Calculated properties

At the MACE-MPA-0 (machine-learned potential) level, Ru<sub>5</sub>Co<sub>3</sub>Ni<sub>2</sub> [Amm2, #38] (ordered, space group Amm2, 40% unlike pairs) shows an energy relative to the Amm2 order with 60% unlike pairs of 12.53 meV/atom.